* TiPbCSn (P3m1), at 4 GPa: DFT (LDA) net spin moment 0.07 μ_B/atom
* TaVFe₂ (P4/mmm): DFT-PBE net spin moment 0.08 μ_B/atom
* PdNi (P-6m2), -0.75% (10-10) biaxial strain: DFT-PBE net spin moment 0.56 μ_B/atom
* VSnS₃Se (P3m1): DFT (LDA) net spin moment 0.17 μ_B/atom
* B2 NiMn, applied [001]–[110] shear of +4.5%: DFT (LDA) net spin moment 2.04 μ_B/atom
* V₅Fe₄Zn₃O₁₆ (P-4m2): PBE+U net spin moment 1.04 μ_B/atom
* Cr2I2ClBr3, sheet, -0.5% biaxial strain in its plane: PBEsol+U net spin moment 0.75 μ_B/atom
* BaFe₂HfO₆ (P4/mmm): DFT-r2SCAN net spin moment 0.80 μ_B/atom
* InGaTiAs₃ (P3m1): WC net spin moment 0.16 μ_B/atom
* MnPO₃, ultrathin sheet: DFT-r2SCAN (remark: not the ground state) net spin moment 1.00 μ_B/atom
* NiAs-type MnSe, +3% (0001) biaxial strain: DFT-HSE06 net spin moment 0.00 μ_B/atom
* Cr2CoPb (Fm-3m), on the lattice of Cr2CoGa: optB86b-vdW net spin moment 0.52 μ_B/atom
* Ba₂CoTaO₆ (P4/mmm): revPBE net spin moment 0.32 μ_B/atom
* VPtSi (F-43m): DFT-PBE net spin moment 0.33 μ_B/atom
* CaAgVF₆ (P-31c): DFT-r2SCAN net spin moment 0.22 μ_B/atom
* KScCo₂O₆ (P4/mmm): DFT-PBEsol net spin moment 0.27 μ_B/atom